Computed values

Task: estimate the G0W0@ωB97X-D3(BJ)//ωB97X-D3(BJ) result for gaseous RuH(hfac)(CO)2 (name: dicarbonyl(hexafluoroacetylacetonato)hydridoruthenium) (remark: not checked against measurements).
Answer: binding energy of occupied level 25 (counted from the highest, with levels of like energy grouped) 21.2 eV, binding energy of occupied level 26 (counted from the highest, with levels of like energy grouped) 22.3 eV, binding energy of occupied level 27 (counted from the highest, with levels of like energy grouped) 24.0 eV, binding energy of occupied level 28 (counted from the highest, with levels of like energy grouped) 24.8 eV, binding energy of occupied level 29 (counted from the highest, with levels of like energy grouped) 25.8 eV and binding energy of occupied level 30 (counted from the highest, with levels of like energy grouped) 33.0 eV